Simulation summary

When the reaction Zn(CF3COO)2* → Zn vacancy + Zn(CF3COO)2(g) at a top Zn atom (originally bonded to 5 F) on ZnF2(110) (1.65 nm² cell) is calculated with RPBE//r²SCAN+rVV10 (remark: not checked against measurements; a state may be metastable), the desorption energy of the etch product is 0.70 eV.

We ran HSE06-D3(BJ)//r²SCAN+rVV10 on the reaction Sn(OCH3)2* + 2 F* → Sn vacancy + SnF2(OCH3)2(g) at a top Sn atom (originally bonded to 5 O and 1 F) on rutile-structured SnO2(110) after surface fluorination to 9.3 F/nm² (lateral cell area of 1.29 nm²) (remark: not checked against measurements; a state may be metastable; sensitive to the slab's thickness) and found that its desorption energy of the etch product is 4.32 eV.